DFT results

Formula, Symmetry, Case, Functional, Result
BaCu2In, R-3m, on the lattice of BaPt2In, HSEsol+SOC, calculated VBM–CBM gap 0.00 eV
RbSnInBr4Cl2, C2, -, PBEsol, mean atomic volume 36.4 Å3/atom
Ge4SSeTe2, R-3m, -, r²SCAN+rVV10, mean atomic volume 23.3 Å3/atom
NiAuTe, F-43m, at the lattice parameters of NiCuTe, PBEsol, minimum optical phonon frequency ω_min at the Γ point (imaginary modes negative) 144.2 1/cm
SrInSnH, P3m1, -, MACE-MPA-0 (machine-learned potential), bulk modulus 37 GPa
SnFBr, C2/m, -, r²SCAN+rVV10, minimum optical phonon frequency ω_min at the Γ point (imaginary modes negative) 49.19 1/cm
CaNiGeSi2, I4mm, -, WC, average DOS within approximately ±0.2 eV of the Fermi level 0.285 states/eV per atom
ordered Ba0.25Ca0.75Te, Pm-3m, -, MACE-MPA-0 (machine-learned potential), enthalpy of formation -1.65 eV atom⁻¹